Simulation summary

LAK on r²SCAN geometries predicts that an In atom (bonded to 5 O and 1 H; to 6 O without the defect; 2.05 Å from the defect) at an O vacancy holding two H (charge +2; as one H on metal and a hydroxyl; the missing O was bonded to 1 In, 1 Ga and 2 Zn; nearest metals Ga at 1.8 Å, In at 2.1 Å, Zn at 2.4 Å, Zn at 2.5 Å and In at 3.5 Å) in a-InGaZnO4 (cooling rate 270 K/ps) (remark: such values missed their lab check, which had only other elements; a learned potential made the glass) has a ¹¹⁵In NMR quadrupolar coupling parameter C_Q of -79 MHz.